Simulation summary

the gas-phase oxidative addition MoCp(CO)(NO) + H2 → MoH2Cp(CO)(NO) was studied in PW6B95-D3(BJ)//ωB97X-D3(BJ) (ωB97X-V for some structures) (remark: the same calculation in ωB97M-V missed its lab check on transition metals' reaction enthalpies; a species has a lower, rearranged form; a species is a high-lying quintet, not what would really form), where its reaction enthalpy at 298 K equals 201.2 kJ/mol.

Within r2SCAN-D4//ωB97X-D3(BJ), SnCl$_4$ + AlH(CH$_3$)$_2$ → SnHCl$_3$ + Al(CH$_3$)$_2$Cl (gas-phase ligand exchange) (remark: not checked against measurements) is found to have a reaction enthalpy at 298 K of -105.4 kJ/mol.

the gas-phase reaction TiCl3(NHtBu) → TiCl3(NH2) + Me2C=CH2 was studied in r2SCAN-D4//PBE0-D3(BJ) (remark: not checked against measurements), where its reaction enthalpy at 298 K equals 82.1 kJ/mol.

the gas-phase reaction GaH2(NHMe) → GaH3 + HN=CH2 was studied in r2SCAN-D4//PBE0-D3(BJ) (remark: not checked against measurements), where its reaction enthalpy at 298 K equals 168.2 kJ/mol.

Within ωB97M-V//ωB97X-D3(BJ), the gas-phase oxidative addition Ir(acac)(CO)2 + SiH2Cl2 → IrH(SiHCl2)(acac)(CO)2 (acac: acetylacetonate) (remark: this method missed its lab check on transition metals' reaction enthalpies) is found to have a reaction enthalpy at 298 K of -62.1 kJ/mol, a Gibbs energy of reaction at 100 °C and 1 bar of -1.7 kJ/mol, a Gibbs energy of reaction at 200 °C and 1 bar of 15.4 kJ/mol, a Gibbs energy of reaction at 300 °C and 1 bar of 32.6 kJ/mol and a Gibbs energy of reaction at 400 °C and 1 bar of 49.7 kJ/mol.

Within ωB97M-V//ωB97X-D3(BJ), MoOCl$_3$ + BH$_3$ → MoH(O)Cl$_2$ + BH$_2$Cl (gas-phase ligand exchange) (remark: not checked against measurements) is found to have a reaction enthalpy at 298 K of -18.0 kJ/mol, a Gibbs energy of reaction at 100 °C and 1 bar of -23.1 kJ/mol, a Gibbs energy of reaction at 200 °C and 1 bar of -24.8 kJ/mol, a Gibbs energy of reaction at 300 °C and 1 bar of -26.6 kJ/mol and a Gibbs energy of reaction at 400 °C and 1 bar of -28.4 kJ/mol.

the bimolecular gas-phase addition step H$_2$ + MoO$_2$I$_2$ → Mo(OH)$_2$I$_2$ was studied in PBE0-D3(BJ)//ωB97X-D3(BJ) (remark: not checked against measurements), where its reaction enthalpy at 298 K equals -8.0 kJ/mol.

the gas-phase reaction Mg(OtBu)2 + H2O → Mg(OH)(OtBu) + tBuOH was studied in ωB97M-V//PBE0-D3(BJ) (remark: not checked against measurements), where its reaction enthalpy at 298 K equals 0.2 kJ/mol, its Gibbs energy of reaction at 298 K and 1 bar equals -9 kJ/mol, its Gibbs energy of reaction at 500 K and 1 bar equals -17 kJ/mol and its Gibbs energy of reaction at 700 K and 1 bar equals -27 kJ/mol.